First-principles data

formula	case	method	remark	result
aqueous species Cu(P2O7)(H2O)4²⁻	octahedral, doublet, ligand bound by 2 phosphoryl O; ligand, in any protonation state: pyrophosphate	B3LYP-D4/C-PCM with no outer waters	-	d(O–H) of the most positively charged hydrogen 0.972 Å; ZPVE 336.7 kJ/mol; CN of Cu 6
Si(001)-(2×1) with all other surface sites capped by H	reaction SiHCl3(g) → SiHCl2* + Cl* (dissociative adsorption) at the two atoms of one dimer (bare Si and bare Si), surface cell area 2.36 nm²	transition-state theory on r2SCAN+rVV10	this method missed its lab check on barriers	log10 of the rate in s⁻¹ per unoccupied site for gas-phase reactant at 1 Torr crossing the barrier at 400 °C 1.9; log10 of the rate in s⁻¹ per unoccupied site for gas-phase reactant at 1 Torr crossing the barrier at 600 °C 1.8; log10 of the rate in s⁻¹ per unoccupied site for gas-phase reactant at 1 Torr crossing the barrier at 800 °C 1.8; log10 of the rate in s⁻¹ per unoccupied site for gas-phase reactant at 1 Torr crossing the barrier at 1000 °C 1.8; log10 k_ads→TS (k in s⁻¹) at 400 °C 10.5; log10 k_ads→TS (k in s⁻¹) at 600 °C 10.8
gas-phase reaction TaBr5 + H2 → TaHBr4 + HBr	-	CCSD(T)//PBE0-D3(BJ)	not checked against measurements	ΔH(298 K) of reaction 105.8 kJ/mol
non-polar orthorhombic (Pbcn) HfO2 with Sn on 3.12% of the cation sites	stress-free, one quasi-random Hf31SnO64 cell	HSE06 on r2SCAN+rVV10 geometries	not checked against measurements	highest occupied electronic level measured from that of the polar Pca2_1 structure, with energies lined up at the anions -0.39 eV; CBM position referenced to the CBM of the polar Pca21 phase, using anion alignment 0.11 eV
CoSi2	A step (close-packed, with a square microfacet) on the (111) surface, fluorite structure, unreconstructed, terrace ending in a whole Si-Co-Si layer, one layer high, from the vicinal (113) surface with terraces 5.4 Å wide, third lowest-energy edge termination in PBEsol at midway chemical potentials, whose least coordinated atom is Co with 4 neighbours, with 1 fewer Si atom per period than the crystal and its terraces would have, for the Si atom with 6 neighbours within 2.76 Å	DFT (PBEsol)	-	displacement Δz from the ideal bulk site along the outward normal of the vicinal surface -0.17 Å; average bond length change relative to bulk -3.3 %
bare monoclinic HfO2(001)	etch step *Hf + *OH + HF(g) → *Hf-F + H2O(g) (HF turning OH into H2O; once the site has reacted with 1 HF), 1.06 nm² cell	transition-state theory on RPBE//r2SCAN+rVV10	not checked against measurements; a lower path may exist; the products lie above the transition state; the surface is metastable, as it has a lower form	base-10 logarithm of the forward rate per unoccupied site in s⁻¹, from the gas at 1 Torr, 250 °C -0.8; base-10 logarithm of the forward rate per unoccupied site in s⁻¹, from the gas at 1 Torr, 600 °C 0.6; log10 k_ads→TS (s⁻¹) at 25 °C, adsorbed state as reactant 4.3
substitutional Mo on the Ti site in amorphous TiB2	mean across local environments, one per site	PBEsol on r2SCAN geometries	not checked against measurements; a learned potential made the glass; some hops differ from the host atom's; sites were chosen for an easy hop of the host's atom	E_bind to an adjacent Ti vacancy (> 0 for attraction) 0.03 eV; activation energy of the vacancy hop relative to that of Ti itself (difference in barriers minus vacancy binding) 0.67 eV
isolated neutral Rb–La atom pair	putative electronic ground state	scalar-relativistic r2SCAN	-	energy of the highest occupied orbital at an internuclear distance of 1.4 Å -2.95 eV; energy of the highest occupied orbital at an internuclear distance of 1.5 Å -3.21 eV; energy of the highest occupied orbital at an internuclear distance of 1.6 Å -2.77 eV; energy of the highest occupied orbital at an internuclear distance of 1.8 Å -2.65 eV; energy of the highest occupied orbital at an internuclear distance of 2 Å -2.53 eV; energy of the highest occupied orbital at an internuclear distance of 2.2 Å -2.84 eV
Al–I scission (Al(CH3CH(CH3)O)I2* → Al(CH3CH(CH3)O)I* + I*) on the Al termination of γ-TiAl(110)	-	harmonic transition-state theory on rev-vdW-DF2	this method missed its lab check on barriers	log10 of the forward rate constant in s⁻¹ at 200 °C 11.5; log10 of the forward rate constant in s⁻¹ at 300 °C 11.6; log10 of the forward rate constant in s⁻¹ at 400 °C 11.8; log10(k_rev/s⁻¹) at 300 °C, per site at unit coverages 12.7; log10 of the fraction of gas-phase collisions with the surface that lead to reaction at 300 °C 0.0
interstitial Mo inside the layer in free-standing monolayer MoSSe (Janus 2H)	-	HSE06 hybrid DFT	the same atoms are lower as another defect; not checked against measurements	formation enthalpy of the neutral defect with respect to bcc Mo 4.55 eV
bare Ir(111)	Cl atom (bonded to 3 Ir of the surface; one of 2 alike) of the adsorbed product of the step SiH2Cl* → SiH2* + Cl* (earlier: SiH2Cl2 dissociates at its bond to Cl), coverage 0.98 per nm²	PBEsol ΔSCF on r2SCAN+rVV10 geometries	not checked against measurements; one H had left the Si atom beforehand, which the equation doesn't show; the product may have lower forms	Cl 2p3/2 BE shift (after adding the work function of the surface without adsorbates, reference: Cl attached to Si in SiH2Cl2 vapor) -2.03 eV
cyclo[C(CH2CH3)CH2CH2CH2CH2CH] adsorbed on Mo(111)	-	detailed balance with unit sticking on rev-vdW-DF2	this method missed its lab check on binding energies	log10 k_des (s⁻¹) at 200 °C 2.5; log10 k_des (s⁻¹) at 300 °C 5.3; log10 k_des (s⁻¹) at 400 °C 7.3